Within r²SCAN+rVV10, the reaction CoCp2 → Co(C5H5)* + C5H5* (CoCp2 = bis(cyclopentadienyl)cobalt) at a full inhibitor layer of (dimethylamino)trimethylsilane (bound by SiMe3(NMe2) → SiC5H14N* + ½ H2; 2.0 per nm²), less one molecule per cell, on clean cobalt (0001) surface (1.47 nm² cell) (remark: not checked against measurements; the inhibitors move aside, over an unknown barrier) is found to have an adsorbed-product state energy with respect to the isolated reactants of -2.22 eV. Within optB88-vdW//r²SCAN+rVV10, the reaction RuO4 → RuO4* (between the inhibitors) at a full inhibitor layer of benzotriazole (bound by benzotriazole → C6H4N3* + ½ H2; 4.7 per nm²) on bare Cu(111) (1.48 nm² cell) (remark: not checked against measurements; the inhibitors move aside, over an unknown barrier) is found to have an adsorbed-product state energy with respect to the isolated reactants of -2.02 eV. C2H5* → C2H4* + H* on the Si-terminated CoSi2(111) surface was studied in r²SCAN+rVV10//rev-vdW-DF2 (remark: not checked against measurements), where its energy of reaction with all species adsorbed separately equals 0.30 eV. Within optB88-vdW//rev-vdW-DF2, the surface reaction SiHF3* → SiF3* + H* on the Si-terminated PtSi(011) surface (axes b < a < c) (remark: not checked against measurements) is found to have an energy of reaction with all species adsorbed separately of -1.13 eV. Within rev-vdW-DF2, CH3CH(CH3)NC(CH3)NC(CH)CH3(ads) → CH3CH(CH3)NCCH3(ads) + CH3C(CH)N(ads) on mixed-terminated (Al/Ni) NiAl(110) (remark: not checked against measurements) is found to have an energy of reaction with all species adsorbed separately of 0.27 eV. Within r²SCAN+rVV10//rev-vdW-DF2, the reaction RhCl(CO)2* → Rh(CO)2* + Cl* on Rh(111) (remark: this method puts whole depositions too far uphill; the slab's lower magnetic state isn't used) is found to have an energy of reaction with all species adsorbed separately of -0.31 eV. Within rev-vdW-DF2, H loss from cyclic CCHCHCHCH* to cyclic CCCHCHCH* and adsorbed H on Al-terminated RuAl(100) (remark: not checked against measurements) is found to have an energy of reaction with all species adsorbed separately of -0.01 eV. the decomposition of chemisorbed or physisorbed CH3CH2C to surface-bound CH3CHC and H on N/Ti-terminated TiN(100) was studied in RPBE//rev-vdW-DF2 (remark: not checked against measurements), where its energy of reaction with all species adsorbed separately equals 0.46 eV.